1. monoclinic ordered SnS1.5Te0.5 (space group Pm, monoclinic), Ge_{Sn} (site 2 of 4), 1-in-8 replacement: r²SCAN+D3(BJ) lattice constant a 6.491 Å, lattice constant b 3.717 Å, lattice constant c 12.48 Å, mean distance from the doped site to its 6 nearest neighbours 2.503 Å, change in volume per atom -2.256 %
2. monoclinic Ni2Au2In (space group C2/c, monoclinic), Ag_{Au} (next to 2 Au, 2 In and 6 Ni), 1-in-12 replacement: r2SCAN substitution energy 0.36 eV
3. tetragonal TiGa (space group I41/amd, tetragonal), (001) slab, 14.4-Å-thick slab: LDA work function 3.93 eV
4. trigonal Fe2Co (space group P-3m1, trigonal), (10-10) slab, 13.7-Å-thick slab: HSE06 work function 4.20 eV